(01-12) facet of InF₃, vacancy left by removing a top In atom (originally bonded to 6 F) and 3 F, simulation cell with a 1.17 nm² cross-section parallel to the surface by r2SCAN+rVV10 (remark: not checked against measurements) => change in energy once the other metal atoms can change sites -0.25 eV
GaF3(01-12) at its sixfold site, vacancy left by removing a top Ga atom (originally bonded to 6 F) and 3 F, 2.01 nm² cell by rev-vdW-DF2//r2SCAN+rVV10 (remark: not checked against measurements) => change in energy once the other metal atoms can change sites -0.96 eV